[r2SCAN+rVV10] TiPb₉O₁₁ (P4, No. 75), (101) surface: surface energy per unit area = 0.49 J/m²
[DFT (r2SCAN)] Sn₄Au₄Hf₃ (Pmn2₁, No. 31), (011) surface: surface energy per unit area = 1.01 J/m²
[DFT (r2SCAN)] GaPtLi₂ (F-43m, No. 216), (210) surface: surface energy per unit area = 1.09 J/m²
[r2SCAN+rVV10] Th₃Ba₂Na₃F₁₈ (Cm, No. 8), (001) surface: surface energy per unit area = 0.56 J/m²
[DFT (r2SCAN)] Ta₂CN (I4₁/amd, No. 141), (001) surface: surface energy per unit area = 1.52 J/m²
[DFT (r2SCAN)] NdNi4In (F-43m), (210) surface, no spin: surface energy per unit area = 1.62 J/m²
[r2SCAN+D3] Nb₂Sb₃S₄ (P2₁/m, No. 11), (001) surface: surface energy per unit area = 0.27 J/m²
[DFT (r2SCAN)] BiAsO3 (P212121), (001) surface: surface energy per unit area = 0.37 J/m²
[r2SCAN+rVV10] Be₄Hg₁₅GdAsSe₁₉ (P1, No. 1), (1-10) surface: surface energy per unit area = 0.34 J/m²
[DFT (LDA)] Mo₃Zr₂C₅ (P-6m2, No. 187), (10-13) surface: surface energy per unit area = 3.08 J/m²
[DFT (r2SCAN)] SnNiLaH₂ (P6₃/mmc, No. 194), (0001) surface, spin polarization neglected: surface energy per unit area = 1.31 J/m²
[DFT (r2SCAN)] Ba₂₃HgSb₈B₈O₂₄ (P3m1, No. 156), (10-13) surface (remark: may be polar): surface energy per unit area = 0.57 J/m²
[DFT (r2SCAN)] TiO₂ (Pnnm, No. 58), (110) surface: surface energy per unit area = 0.43 J/m² [measured: TiO2 (rutile, P42/mnm): mean surface energy = 2.2 J/m² (calorimetry)]
[DFT-PBEsol] Bi2Se (P-3m1), (0001) surface: surface energy per unit area = 0.06 J/m²
[DFT (r2SCAN)] AlCuY (P-62m, No. 189), (11-21) surface: surface energy per unit area = 1.37 J/m²
[DFT (r2SCAN)] RuNiW₂ (I4/mmm, No. 139), (001) surface, spin polarization neglected: surface energy per unit area = 3.30 J/m²